First-principles data

Within transition-state theory on optB88-vdW//r²SCAN+rVV10, the reaction Zr(NMe2)4 → Zr(NMe2)3* + NMe2* (with further changes of bonds; Zr(NMe2)4 = tetrakis(dimethylamido)zirconium) on hydroxylated monoclinic ZrO2(-111), with 4.5 bridging OH per nm² (1.33 nm² cell, gas at 10 Pa) (remark: r2SCAN+rVV10 missed its lab check on sticking probabilities; a lower path may exist; includes a rearrangement of the surface; with estimated vibrations) is found to have a log10(k/s⁻¹) from the adsorbed state at 250 °C of 0.1. The reaction [C5H5N]* + MoO2Cl2 → [C5H5N]·MoO2Cl2 at a full inhibitor layer of pyridine (bound by pyridine → pyridine*; 0.9 per nm²) on a-Al$_2$O$_3$ (7.2 OH/nm²) (1.11 nm² cell, gas at 10 Pa) was studied in transition-state theory on HSE06-D3(BJ)//r²SCAN+rVV10 (remark: not checked against measurements; one patch of a glass that a learned potential made; the slab has a lower form; with estimated vibrations), where its log10(k/s⁻¹) from the adsorbed state at 400 °C equals 0.1. The reaction O-[C3H9Si]* + Ru(EtCp)(NC4H4) → O-Ru(NC4H4)* + [C3H9Si]EtCp (Ru(EtCp)(NC4H4) = (ethylcyclopentadienyl)(pyrrolyl)ruthenium) at a full inhibitor layer of (dimethylamino)trimethylsilane (bound by SiMe3(NMe2) + H* → SiC3H9* + C2H7N; 0.7 per nm²) on methylated amorphous SiO$_2$ with 2.8 × 10¹⁴ Si-CH$_3$/cm² and 1.4 × 10¹⁴ OH/cm² (SiOCH model) (1.45 nm² cell, gas at 10 Pa) was studied in transition-state theory on ωB97M-V//r²SCAN+rVV10 (remark: not checked against measurements; a higher saddle may lie on the way; from a constrained structure, not a true saddle; one patch of a glass that a learned potential made; the slab may have a lower form; with estimated vibrations), where its log10(k/s⁻¹) from the adsorbed state at 250 °C equals -33.7. Within transition-state theory on optB88-vdW//r²SCAN+rVV10, the reaction Mo(NtBu)2(NMe2)2 → Mo(NtBu)(NMe2)2* + NtBu* (Mo(NtBu)2(NMe2)2 = bis(tert-butylimido)bis(dimethylamido)molybdenum) at a full inhibitor layer of acetylacetone (enol) (bound by Hacac → C5H7O2* + ½ H2; 2.7 per nm²) on bare W(110) slab (1.48 nm² cell, gas at 10 Pa) (remark: not checked against measurements; from a constrained structure, not a true saddle; with estimated vibrations) is found to have a log10(k/s⁻¹) from the adsorbed state at 250 °C of -72.4. Within transition-state theory on optB88-vdW//r²SCAN+rVV10, the reaction Ru(tmm)(CO)3 → Ru(tmm)(CO)2* + CO (Ru(tmm)(CO)3 = tricarbonyl(trimethylenemethane)ruthenium) at a full inhibitor layer of CF3COOH (bound by CF3COOH + NH2* → C2O2F3* + NH3; 3.4 per nm²) on amorphous Si$_3$N$_4$ film surface with NH$_2$ and NH site densities of 4.3 and 4.3 nm⁻², respectively (1.16 nm² cell, gas at 10 Pa) (remark: not checked against measurements; its edge-sharing tetrahedra may be unusually reactive; one patch of a glass that a learned potential made; the slab has a lower form; with estimated vibrations) is found to have a log10(k/s⁻¹) from the adsorbed state at 250 °C of -7.5. The reaction AcOH → OAc* + H* (by O-H scission; AcOH = acetic acid) on a-WO$_3$ with 4.1 OH/nm² (W native oxide model) (1.46 nm² cell, gas at 10 Pa) was studied in transition-state theory on HSE06-D3(BJ)//r²SCAN+rVV10 (remark: r2SCAN+rVV10 missed its lab check on sticking probabilities; a higher saddle may lie on the way; an unconfirmed saddle; one patch of a glass that a learned potential made; with estimated vibrations), where its log10(k/s⁻¹) from the adsorbed state at 250 °C equals 5.8. Within transition-state theory on ωB97M-V//r²SCAN+rVV10, the reaction O-H* + HfCpCl3 → O-Hf(C5H5)Cl2* + HCl (HfCpCl3 = trichloro(cyclopentadienyl)hafnium) at a full inhibitor layer of bis(dimethylamino)dimethylsilane (bound by SiMe2(NMe2)2 + H* → SiC4H12N* + C2H7N; 1.7 per nm²) on a-HfO$_2$ (6.7 OH/nm²) (1.19 nm² cell, gas at 10 Pa) (remark: not checked against measurements; from a constrained structure, not a true saddle; one patch of a glass that a learned potential made; with estimated vibrations) is found to have a log10(k/s⁻¹) from the adsorbed state at 250 °C of 12.5 and a log10 of the probability of reaction per gas-surface collision at 250 °C of -7.9. Within transition-state theory on rev-vdW-DF2//r²SCAN+rVV10, the reaction RuCp2 → C10H9Ru* + H* (by C-H scission, with the H going to the surface's N; RuCp2 = bis(cyclopentadienyl)ruthenium) at a full inhibitor layer of trimethoxy(propyl)silane (bound by Si(nPr)(OMe)3 → SiC5H13O2* + CH3O*; 1.7 per nm²) on bare TiN(100) (1.78 nm² cell, gas at 10 Pa) (remark: not checked against measurements; with estimated vibrations) is found to have a log10(k/s⁻¹) from the adsorbed state at 250 °C of -5.8. Within transition-state theory on optB88-vdW//r²SCAN+rVV10, the reaction [C4H9S]* + HfCl4 → Cl* + [C4H9S]HfCl3 at a full inhibitor layer of butanethiol (bound by BuSH + OH* → C4H9S* + H2O; 5.2 per nm²), less one molecule per cell, on a-InGaZnO$_4$ (6.9 OH/nm²) (1.16 nm² cell, gas at 10 Pa) (remark: not checked against measurements; from a constrained structure, not a true saddle; one patch of a glass that a learned potential made; the products lie above the transition state; the slab has a lower form; the top may be a constrained point on the way into the layer; with estimated vibrations) is found to have a log10(k/s⁻¹) from the adsorbed state at 250 °C of 7.1. The reaction [C2H3O2]H* + Ru(EtCp)2 → [C2H3O2]Ru(EtCp)* + EtCpH (Ru(EtCp)2 = bis(ethylcyclopentadienyl)ruthenium) at a full inhibitor layer of acetic acid (bound by AcOH + OH* → C2H3O2* + H2O; 3.9 per nm²), less one molecule per cell, on a-Ta$_2$O$_5$ (4.7 OH/nm²) (1.27 nm² cell, gas at 10 Pa) was studied in transition-state theory on optB88-vdW//r²SCAN+rVV10 (remark: not checked against measurements; from a constrained structure, not a true saddle; one patch of a glass that a learned potential made; the slab has a lower form; with estimated vibrations), where its log10(k/s⁻¹) from the adsorbed state at 250 °C equals -10.1. The reaction HfCl4 → HfCl3* + Cl* at a full inhibitor layer of butanethiol (bound by BuSH + OH* → C4H9S* + H2O; 5.7 per nm²), less one molecule per cell, on model of the native oxide film on cobalt, wurtzite CoO(0001) with bridging OH at a surface density of 5.7 nm⁻² (1.40 nm² cell, gas at 10 Pa) was studied in transition-state theory on rev-vdW-DF2//r²SCAN+rVV10 (remark: not checked against measurements; from a constrained structure, not a true saddle; the top may be a constrained point on the way into the layer; this method nearly closes the oxide's gap; with estimated vibrations), where its log10(k/s⁻¹) from the adsorbed state at 250 °C equals -0.1. Within transition-state theory on HSE06-D3(BJ)//r²SCAN+rVV10, the reaction HfCl4 → HfCl3* + Cl* (opening one of the surface's Si-Si bonds) on Si(100)-(2×1), with one Cl on each dimer atom (1.18 nm² cell, gas at 10 Pa) (remark: r2SCAN+rVV10 missed its lab check on sticking probabilities; a higher saddle may lie on the way; a lower path may exist; the saddle covers only part of the step; with estimated vibrations) is found to have a log10(k/s⁻¹) from the adsorbed state at 250 °C of -10.4. Within transition-state theory on rev-vdW-DF2//r²SCAN+rVV10, the reaction Ru(tmm)(CO)3 → Ru(tmm)(CO)3* (between the inhibitors; Ru(tmm)(CO)3 = tricarbonyl(trimethylenemethane)ruthenium) at a full inhibitor layer of ethanol (bound by EtOH → C2H5O* + ½ H2; 5.9 per nm²), less one molecule per cell, on bare Mo(110) slab (1.54 nm² cell, gas at 10 Pa) (remark: not checked against measurements; a lower path may exist; from a constrained structure, not a true saddle; the inhibitors move aside, over an unknown barrier; the reference layer relaxed to a lower form; the top may be a constrained point on the way into the layer; with estimated vibrations) is found to have a log10(k/s⁻¹) from the adsorbed state at 250 °C of 0.7. Within transition-state theory on HSE06-D3(BJ)//r²SCAN+rVV10, the reaction N-H* + PH2(tBu) → N-PH(tBu)* + H2 (PH2(tBu) = (tert-butyl)phosphine) on amorphous Si2N2O with 1.7 NH2, 3.4 OH and 3.4 NH per nm² (1.18 nm² cell, gas at 10 Pa) (remark: r2SCAN+rVV10 missed its lab check on sticking probabilities; its edge-sharing tetrahedra may be unusually reactive; one patch of a glass that a learned potential made; the slab has a lower form; with estimated vibrations) is found to have a log10(k/s⁻¹) from the adsorbed state at 250 °C of -11.0. Within transition-state theory on optB88-vdW//r²SCAN+rVV10, the reaction Hf(MeCp)2Me(OMe) → Hf(MeCp)2(OMe)* + Me* (Hf(MeCp)2Me(OMe) = methoxo(methyl)bis(methylcyclopentadienyl)hafnium) at a full inhibitor layer of acetic acid (bound by AcOH → C2H3O2* + ½ H2; 6.7 per nm²) on bare Cu(111) slab (1.48 nm² cell, gas at 10 Pa) (remark: not checked against measurements; a higher saddle may lie on the way; a lower path may exist; an unconfirmed saddle; its electronic state is in doubt; the inhibitors move aside, over an unknown barrier; with estimated vibrations) is found to have a log10(k/s⁻¹) from the adsorbed state at 250 °C of -13.8.